DFT results

Calculations on RbBrF2 (R-3m) with PET-MAD-S 1.6 (machine-learned potential) yield a lowest optical phonon at the zone centre (negative if imaginary) of 71.59 cm⁻¹.